First-principles data

crystal  symmetry  case  functional  cell volume per atom [A^3/atom]
Al2ZnCo3  P4/mmm  -  PET-OMat-S (machine-learned potential)  11.7
ordered Ge0.5Si0.5C  P-6m2  at 4.5 GPa  PBEsol+D3  13.0
HfSH2  R3m  -  mBEEF  10.8
In3Cd3P3Se2S  Cm  at 1.5 GPa  DFT-HSE06  26.0